Calculations on a doubly H-occupied O vacancy in a-InGaZnO$_4$ (quench rate 270×10¹² K/s) (E$_F$ = E$_C$, 8 sampled sites capable of trapping electrons) with DD-PBE0 (remark: a learned potential made the glass; not checked against measurements) yield a fraction of sites with stable charge state +2 of 75 % and a fraction of sites with stable charge state 0 of 25 %.